Computed values

r²SCAN predicts that Sr2MgCu4Ge3 (space group #115) has a wavelength (dip in reflectance) of 410 nm and a reflectance (dip in reflectance) of 38 %.
r²SCAN gives V2FeNi (space group #123) a wavelength (dip in reflectance) of 580 nm and a reflectance (dip in reflectance) of 51 %.